According to HSE06 on r²SCAN+rVV10 geometries, wurtzite Al0.75Sc0.25N with Ga on 8.33% of the cation sites ((0001) film at -3% biaxial strain, one quasi-random Al32Sc12Ga4N48 cell, uniform polarization reversal through the layered hexagonal structure) (remark: not checked against measurements) has a barrier height for polarization switching of 548.5 meV per formula unit.
At the r2SCAN level, yttrium-doped wurtzite GaN (33.3% of cation sites) ((0001) film at 0% biaxial strain, one quasi-random Ga32Y16N48 cell, lowest unconstrained path found for polarization reversal in 48 formula units) (remark: not checked against measurements) shows a barrier height for polarization switching of 45.6 meV per formula unit.
According to r²SCAN+rVV10, Al-doped polar orthorhombic (Pca2_1) Hf₀.₅Zr₀.₅O₂ with Al on 6.25% of cation sites, compensating vacancies on 1.56% and uncompensated vacancies on 1.56% of the O sites (stress-free, one quasi-random Hf15Zr15Al2O62 cell, uniform polarization reversal with the polar and spacer layers swapping roles) (remark: not checked against measurements) has a barrier height for polarization switching of 53.0 meV per formula unit, an energy difference between the reversed and initial states at fixed dopant positions of 39.7 meV per formula unit and a spontaneous polarization P_s (half the switched charge along c) of 48.7 μC/cm2.
According to HSE06 on r²SCAN+rVV10 geometries, gadolinium-doped wurtzite GaN (16.7% of cation sites) ((0001) film at +3% biaxial strain, one quasi-random Ga40Gd8N48 cell, uniform polarization reversal through the layered hexagonal structure) (remark: not checked against measurements) has a barrier height for polarization switching of 347.0 meV per formula unit.
At the PBEsol level, yttrium-doped wurtzite Al₀.₆₇Sc₀.₃₃N (2.08% of cation sites) (stress-free, one quasi-random Al31Sc16YN48 cell, uniform polarization reversal through the layered hexagonal structure) (remark: not checked against measurements) shows a barrier height for polarization switching of 56.6 meV per formula unit and an energy difference between the reversed and initial states at fixed dopant positions of 3.9 meV per formula unit.
At the r²SCAN+rVV10 level, polar orthorhombic (Pca21) ZrO2 with La on 6.25% of the cation sites and compensating vacancies on 1.56% of the O sites (stress-free, one quasi-random Zr30La2O63 cell, uniform polarization reversal with the polar and spacer layers swapping roles) (remark: not checked against measurements) shows a barrier height for polarization switching of 36.9 meV per formula unit, an energy difference between the reversed and initial states at fixed dopant positions of 27.3 meV per formula unit and a spontaneous polarization P_s (half the switched charge along c) of 45.2 μC/cm2.
At the HSE06 on r²SCAN+rVV10 geometries level, polar orthorhombic (Pca21) HfO₂ with Ca on 6.25% of the cation sites and Mo on 6.25% of the cation sites (stress-free, one quasi-random Hf28Ca2Mo2O64 cell, uniform polarization reversal with the polar and spacer layers swapping roles) (remark: not checked against measurements; may be too low, as this method's own top may lie elsewhere; another path to the same state is lower) shows a barrier height for polarization switching of 17.9 meV per formula unit.
At the LDA level, polar orthorhombic (Pca21) ZrO2 with Al on 6.25% of the cation sites and compensating vacancies on 1.56% of the O sites ((001) film at -3% biaxial strain, one quasi-random Zr30Al2O63 cell, uniform polarization reversal with oxygen crossing the cation planes, through Pbcm) (remark: not checked against measurements) shows a barrier height for polarization switching of 99.5 meV per formula unit, an energy difference between the reversed and initial states at fixed dopant positions of 20.8 meV per formula unit and a spontaneous polarization P_s (half the switched charge along c) of 67.6 μC/cm2.
At the PBEsol level, polar orthorhombic (Pca21) ZrO2 with Gd on 6.25% of the cation sites and compensating vacancies on 1.56% of the O sites ((001) film at -2% biaxial strain, one quasi-random Zr30Gd2O63 cell, uniform polarization reversal through the tetragonal structure) (remark: not checked against measurements) shows a barrier height for polarization switching of 28.7 meV per formula unit, an energy difference between the reversed and initial states at fixed dopant positions of 18.6 meV per formula unit and a spontaneous polarization P_s (half the switched charge along c) of 52.9 μC/cm2.
At the LDA level, polar orthorhombic (Pca21) HfO2 ((111) film at -2% biaxial strain, uniform polarization reversal through the tetragonal structure) (remark: not checked against measurements) shows a barrier height for polarization switching of 67.0 meV per formula unit and a spontaneous polarization P_s (half the switched charge along c) of 60.7 μC/cm2.
According to HSE06 on r²SCAN+rVV10 geometries, GaN (wurtzite, compensated vacancies, cation sites 4.17% vacant, N sites 4.17% vacant) (stress-free, Ga46N46 cell, uniform polarization reversal through the layered hexagonal structure) (remark: not checked against measurements) has a barrier height for polarization switching of 373.5 meV per formula unit.
According to LDA, Ba-doped polar orthorhombic HfO₂ (Pca2₁) with Ba on 3.12% of cation sites and charge-compensating vacancies on 1.56% of O sites ((001) film at -2% biaxial strain, one quasi-random Hf31BaO63 cell, uniform polarization reversal with the polar and spacer layers swapping roles) (remark: not checked against measurements) has a barrier height for polarization switching of 92.9 meV per formula unit, an energy difference between the reversed and initial states at fixed dopant positions of 40.0 meV per formula unit and a spontaneous polarization P_s (half the switched charge along c) of 57.7 μC/cm2.
According to PBEsol, polar orthorhombic (Pca21) ZrO₂ with Lu on 6.25% of the cation sites and Nb on 6.25% of the cation sites (stress-free, one quasi-random Zr28Lu2Nb2O64 cell, uniform polarization reversal with the polar and spacer layers swapping roles) (remark: not checked against measurements; another path to the same state is lower) has a barrier height for polarization switching of 97.7 meV per formula unit.
At the LDA level, wurtzite ZnO with Ca on 4.17% of the cation sites (stress-free, one quasi-random Zn46Ca2O48 cell, uniform polarization reversal through the layered hexagonal structure) (remark: not checked against measurements) shows a barrier height for polarization switching of 114.9 meV per formula unit, an energy difference between the reversed and initial states at fixed dopant positions of 0.0 meV per formula unit and a spontaneous polarization P_s (half the switched charge along c) of 86.4 μC/cm2.
At the r2SCAN level, magnesium-doped wurtzite ZnO (66.7% of cation sites) ((0001) film at 0% biaxial strain, one quasi-random Mg32Zn16O48 cell, lowest unconstrained path found for polarization reversal in 48 formula units) (remark: not checked against measurements) shows a barrier height for polarization switching of 55.9 meV per formula unit.
At the r2SCAN level, the polar Pca2₁ phase of Hf₀.₅Zr₀.₅O₂ with 6.25 cat.% Ge ((111) film at +1% biaxial strain, one quasi-random Hf15Zr15Ge2O64 cell, uniform polarization reversal with the polar and spacer layers swapping roles) (remark: not checked against measurements; another path to the same state is lower) shows a barrier height for polarization switching of 24.0 meV per formula unit.
At the PBEsol level, w-GaN:Sc with Sc at 33.3% of cation sites, filling adjacent (0001) cation layers successively (stress-free, Ga32Sc16N48 cell, uniform polarization reversal through the layered hexagonal structure) (remark: not checked against measurements) shows a barrier height for polarization switching of 209.7 meV per formula unit and an energy difference between the reversed and initial states at fixed dopant positions of -2.1 meV per formula unit.
According to HSE06 on r²SCAN+rVV10 geometries, wurtzite GaN with In on 33.3% of the cation sites (stress-free, one quasi-random Ga32In16N48 cell, uniform polarization reversal through the layered hexagonal structure) (remark: not checked against measurements) has a barrier height for polarization switching of 428.8 meV per formula unit.
According to PBEsol, polar orthorhombic (Pca21) Hf0.5Zr0.5O2 with Sc on 12.5% of the cation sites and compensating vacancies on 3.12% of the O sites (stress-free, one quasi-random Hf14Zr14Sc4O62 cell, uniform polarization reversal with oxygen crossing the cation planes, through Pbcm) (remark: not checked against measurements) has a barrier height for polarization switching of 175.9 meV per formula unit, an energy difference between the reversed and initial states at fixed dopant positions of 14.5 meV per formula unit and a spontaneous polarization P_s (half the switched charge along c) of 72.9 μC/cm2.
According to LDA, ytterbium-doped wurtzite GaN (25% of cation sites) (stress-free, one quasi-random Ga36Yb12N48 cell, lowest unconstrained path found for polarization reversal in 48 formula units) (remark: not checked against measurements) has a barrier height for polarization switching of 85.0 meV per formula unit.
According to LDA, the polar Pca2₁ phase of HfO₂ with 6.25 cat.% Si ((111) film at -1% biaxial strain, one quasi-random Hf30Si2O64 cell, uniform polarization reversal through the tetragonal structure) (remark: not checked against measurements; the tetragonal structure is distorted) has a barrier height for polarization switching of 35.8 meV per formula unit, an energy difference between the reversed and initial states at fixed dopant positions of 8.3 meV per formula unit and a spontaneous polarization P_s (half the switched charge along c) of 45.2 μC/cm2.
According to r²SCAN+rVV10, Ca-Hf co-doped wurtzite AlN with 12.5% Ca and 12.5% Hf on the cation sites (stress-free, one quasi-random Al36Ca6Hf6N48 cell, uniform polarization reversal through the layered hexagonal structure) (remark: not checked against measurements) has a barrier height for polarization switching of 166.0 meV per formula unit, an energy difference between the reversed and initial states at fixed dopant positions of -10.3 meV per formula unit and a spontaneous polarization P_s (half the switched charge along c) of 116.2 μC/cm2.
At the HSE06 on r²SCAN+rVV10 geometries level, Yb-doped polar orthorhombic ZrO₂ (Pca2₁) with Yb on 12.5% of cation sites and charge-compensating vacancies on 3.12% of O sites (stress-free, one quasi-random Zr28Yb4O62 cell, uniform polarization reversal through the tetragonal structure) (remark: not checked against measurements; the path passes a structure below both polar states) shows a barrier height for polarization switching of 8.9 meV per formula unit.
At the PBEsol level, gadolinium-doped wurtzite Al₀.₈₃Sc₀.₁₇N (4.17% of cation sites) (stress-free, one quasi-random Al38Sc8Gd2N48 cell, uniform polarization reversal through the layered hexagonal structure) (remark: not checked against measurements) shows a barrier height for polarization switching of 132.0 meV per formula unit and an energy difference between the reversed and initial states at fixed dopant positions of 0.7 meV per formula unit.
At the r²SCAN+rVV10 level, polar orthorhombic (Pca21) Hf₀.₅Zr₀.₅O₂ with In on 12.5% of the cation sites and Ta on 12.5% of the cation sites (stress-free, one quasi-random Hf12Zr12In4Ta4O64 cell, lowest unconstrained path found for polarization reversal in 32 formula units) (remark: not checked against measurements) shows a barrier height for polarization switching of 48.4 meV per formula unit.
According to PBEsol, Zn-doped polar orthorhombic ZrO₂ (Pca2₁) with Zn on 3.12% of cation sites and charge-compensating vacancies on 1.56% of O sites (stress-free, one quasi-random Zr31ZnO63 cell, uniform polarization reversal with the polar and spacer layers swapping roles) (remark: not checked against measurements) has a barrier height for polarization switching of 37.3 meV per formula unit, an energy difference between the reversed and initial states at fixed dopant positions of 19.1 meV per formula unit and a spontaneous polarization P_s (half the switched charge along c) of 49.9 μC/cm2.
According to r2SCAN, Mg-doped polar orthorhombic ZrO₂ (Pca2₁) with Mg on 3.12% of cation sites and charge-compensating vacancies on 1.56% of O sites ((111) film at +2% biaxial strain, one quasi-random Zr31MgO63 cell, uniform polarization reversal with oxygen crossing the cation planes, through Pbcm) (remark: not checked against measurements) has a barrier height for polarization switching of 149.7 meV per formula unit, an energy difference between the reversed and initial states at fixed dopant positions of -2.2 meV per formula unit and a spontaneous polarization P_s (half the switched charge along c) of 71.7 μC/cm2.
According to PBEsol, Mg-Zr co-doped wurtzite AlN with 8.33% Mg and 8.33% Zr on the cation sites (stress-free, one quasi-random Al40Mg4Zr4N48 cell, lowest unconstrained path found for polarization reversal in 48 formula units) (remark: not checked against measurements) has a barrier height for polarization switching of 79.2 meV per formula unit.
At the r²SCAN+rVV10 level, Hf-doped wurtzite AlN with Hf on 6.25% of cation sites and charge-compensating vacancies on 2.08% of cation sites (stress-free, one quasi-random Al44Hf3N48 cell, lowest unconstrained path found for polarization reversal in 48 formula units) (remark: not checked against measurements) shows a barrier height for polarization switching of 80.1 meV per formula unit.
At the r²SCAN+rVV10 level, polar orthorhombic (Pca21) HfO2 with La on 3.12% of the cation sites and Ta on 3.12% of the cation sites (stress-free, one quasi-random Hf30LaTaO64 cell, uniform polarization reversal through the tetragonal structure) (remark: not checked against measurements) shows a barrier height for polarization switching of 76.5 meV per formula unit, an energy difference between the reversed and initial states at fixed dopant positions of -3.8 meV per formula unit and a spontaneous polarization P_s (half the switched charge along c) of 53.2 μC/cm2.
At the HSE06 on r²SCAN+rVV10 geometries level, Zn-Ta co-doped wurtzite GaN with 16.7% Zn and 8.33% Ta on the cation sites (stress-free, one quasi-random Ga36Zn8Ta4N48 cell, uniform polarization reversal through the layered hexagonal structure) (remark: not checked against measurements) shows a barrier height for polarization switching of 375.1 meV per formula unit.
According to HSE06 on r²SCAN+rVV10 geometries, Al-doped polar orthorhombic Hf₀.₅Zr₀.₅O₂ (Pca2₁) with Al on 6.25% of cation sites and charge-compensating vacancies on 1.56% of O sites ((001) film at 0% biaxial strain, one quasi-random Hf15Zr15Al2O63 cell, lowest unconstrained path found for polarization reversal in 32 formula units) (remark: not checked against measurements; the saddle is unconfirmed) has a barrier height for polarization switching of 19.0 meV per formula unit.